DFT results

Q: What does DFT-r2SCAN give for BiFeCl4 (P4/nnc)?
A: The ΔH<sub>f</sub> is -1.03 eV atom⁻¹.

Q: What does DFT-r2SCAN give for the (11-23) surface of Fe5NiAl4 (R3m)?
A: The surface energy γ is 2.10 J m⁻².

Task: estimate the r²SCAN+rVV10 result for RbAgThTeS2 (Cmcm) (no spin).
Answer: ΔH<sub>f</sub> -1.46 eV atom⁻¹

Task: estimate the DFT-r2SCAN result for Nb<sub>2</sub>TiBa<sub>2</sub>Cs<sub>2</sub>O<sub>10</sub> (Cmce).
Answer: net magnetic moment μ 0.00 μB/atom

Task: estimate the r²SCAN, against HSE06's band edges result for H<sub>i</sub> in AlCuTeS (Cc).
Answer: E<sub>C</sub> − E<sub>D</sub> 1.68 eV, deepest defect level measured from the nearest band edge 0.91 eV, energy of the defect's acceptor level (E<sub>VBM</sub> = 0) 0.91 eV and defect formation energy of interstitial hydrogen in the +1 charge state for E<sub>F</sub> at the top of the valence band 1.06 eV

Q: What does MS2 give for ZnNiY<sub>2</sub> (Amm2)?
A: The V/N is 21.4 Å^3/atom.

Task: estimate the r²SCAN+rVV10 result for a (0 0 1) slab of famatinite Ga<sub>3</sub>InAs<sub>4</sub>.
Answer: surface energy γ 0.99 J m⁻²

Q: What does r²SCAN+U give for a (0001) slab of V<sub>2</sub>Ni<sub>2</sub>PbO<sub>8</sub> (R-3)?
A: The surface energy γ is 0.32 J m⁻².